When ordered Mg$_{0.5}$Zn$_{0.5}$S$_{0.5}$Te$_{0.25}$Se$_{0.25}$ [Pm] is calculated with DFT-PBEsol, the onset of strong absorption (10 per μm) is 3.307 eV, the reflectance at 589 nm is 22.42 %, the refractive index at 589 nm is 2.794, the extinction coefficient at 589 nm is 0.106, the refractive index at 193 nm is 2.069 and the extinction coefficient at 193 nm is 1.925.
We ran DFT-PBEsol on Cs2KYBr6 [Fm-3m, No. 225] (+1.2% equibiaxial strain in (001)) and found that its calculated smallest direct gap is 4.246 eV.
We ran PET-MAD-S 1.6 (machine-learned potential) on ordered Ti$_{2}$In$_{0.5}$Ga$_{0.5}$C [R$\bar{3}$m] (remark: without LO-TO splitting) and found that its top optical phonon is 624 cm⁻¹.
We ran BEEF-vdW on La$_{4}$AuAg$_{2}$In [R$\bar{3}$m] and found that its energy of formation is -0.5 eV per atom.
When Pu$_{2}$InGe [P4/mmm] is calculated with DFT-PBEsol (remark: not the ground state), the volume is 22 Å³ per atom.
We ran DFT (LDA) on C$_{18}$H$_{10}$Cl$_{2}$O$_{2}$S$_{2}$ [P2$_{1}$/c] (remark: doubtful: it includes the strain energy of another functional's geometry) and found that its energy of formation is -0.1 eV per atom.
We ran PBEsol+SOC on Co3Ti2Si [P-3m1] and found that its density of states within about 0.2 eV of the Fermi level is 0.819 states/eV per atom, its largest spin moment on one atom is 0.938 μB and its largest orbital moment on one atom, in size is 0.036 μB.
We ran DFT (r2SCAN) on In$_{5}$C$_{3}$As [P6$_{3}$mc] and found that its energy of formation is 0.7 eV per atom.
When CoNi$_{7}$Si$_{2}$Ge$_{2}$ [Pm] (under an applied pressure of 15 GPa) is calculated with rSCAN, the density of states within about 0.4 eV of the Fermi level is 0.415 states/eV per atom.
We ran TASK on double perovskite Ca$_{2}$LaNbO$_{6}$ and found that its hole mass (harmonic mean over directions) is 2.965 m_e.
We ran DFT (LDA) on PbIn$_{2}$SnO$_{6}$ [R$\bar{3}$] (under an applied pressure of 6 GPa) (remark: doubtful) and found that its hole mass (harmonic mean over directions) is 1.498 m_e.
When PuIn$_{2}$ [Cmmm] ((100)-plane biaxial strain: +2.25%, cell clamped out of plane) is calculated with HSEsol (remark: not the ground state), the density of states within about 0.4 eV of the Fermi level is 0.443 states/eV per atom.
We ran PET-OMAD-S (machine-learned potential) on SrZrSb2 [R-3m] (remark: without LO-TO splitting) and found that its top optical phonon is 180 cm⁻¹.
We ran DFT (r2SCAN) on CdAg$_{3}$ [Pm$\bar{3}$m] and found that its elastic constant C44 is 43.21 GPa, its Poisson's ratio (Hill average) is 0.369, its longitudinal speed of sound in a polycrystal is 3.630 km/s, its transverse speed of sound in a polycrystal is 1.652 km/s and its elastic Debye temperature is 211.6 K.
We ran HSE12s on tantalum(IV) sulfide (TaS$_{2}$) [R3m] (under an applied pressure of 6 GPa) and found that its calculated band gap is 0.0 eV.
We ran DFT-PBEsol on UCu2P2O10 [C2/m] (+2% biaxial strain in the (010) plane) and found that its net moment is 0.0 μB per atom.
When PbMoSe$_{3}$Te [Pm] is calculated with MACE-MPA-0 (machine-learned potential) (remark: doubtful: it includes the strain energy of another functional's geometry), the energy of formation is -0.2 eV per atom.
We ran DFT-PBEsol on ScNi$_{4}$Zn [F$\bar{4}$3m] ((001) plane strained biaxially by +0.75%) and found that its density of states within about 0.2 eV of the Fermi level is 0.645 states/eV per atom, its energy relative to the unstrained cell is 1.090 meV/atom and its mean in-plane stress, positive in tension is 1.861 GPa.
We ran DFT (r2SCAN) on TlInTe [C2/m] and found that its density of states within about 0.2 eV of the Fermi level is 0.104 states/eV per atom.
We ran BEEF-vdW on Cu4BeZnGe2Se6Te2 [Pm] (-0.8% biaxial strain in the (001) plane) and found that its volume is 23 Å³ per atom.
We ran DFT-PBEsol on BaInGaO$_{4}$ [Imma] (remark: doubtful) and found that its hole mass (harmonic mean over directions) is 2.710 m_e.
We ran DFT (r2SCAN) on Sn$_{3}$Cd$_{3}$SSe$_{5}$ [P3m1] (in the unit cell of Pb$_{3}$Cd$_{3}$SSe$_{5}$) and found that its mean electron mass is 0.25 electron masses.
When LiCoSe$_{2}$ [R$\bar{3}$m] is calculated with OFR2, the energy of formation is -0.7 eV per atom.
When C$_{5}$H$_{4}$N$_{2}$O$_{3}$S$_{2}$ [P$\bar{1}$] (under an applied pressure of 1.5 GPa) is calculated with r²SCAN-L, the calculated band gap is 2.1 eV.
We ran SOGGA on Cs$_{2}$CrClBr$_{5}$ [I4mm] ((001) plane strained biaxially by -2.4%) and found that its net moment is 0.2 μB per atom.
When unstrained ZnTe (cubic (Td), F-43m) is measured, the electron mass is 0.12 m_e (single crystal). When zincblende zinc telluride (sheared by +2.4% between the [110] and [001] axes) is calculated with DFT-PBEsol, the mean electron mass is 0.08 electron masses.
We ran DFT (r2SCAN) on HfNbGaC [P$\bar{6}$m2] and found that its bulk modulus is 172 GPa.
When C18H12 [C2/c] is calculated with SCAN+rVV10, the mean electron mass is 1.33 electron masses.
We ran DFT-PBEsol on ordered Ga$_{0.5}$Al$_{1.5}$BN$_{3}$ [P3m1] (under an applied pressure of 5 GPa) and found that its hole mass (harmonic mean over directions) is 0.843 m_e.
When LaAgZn$_{2}$ [Fm$\bar{3}$m] is calculated with MACE-MPA-0 (machine-learned potential), the volume is 22 Å³ per atom.
When Mg$_{7}$Se$_{5}$Te$_{2}$ [R3m] (+2% uniaxial strain parallel to [11$\bar{2}$0]) is calculated with DFT (r2SCAN), the volume is 28 Å³ per atom.
We ran PET-OMat-S+D3(BJ) (machine-learned potential) on silver tetrathiophosphate (Ag$_{3}$PS$_{4}$) [Pmn2$_{1}$] (-3.6% [010] uniaxial strain, lateral dimensions fixed) and found that its energy relative to the unstrained cell is 7.799 meV/atom and its uniaxial stress, positive in tension is -3.379 GPa.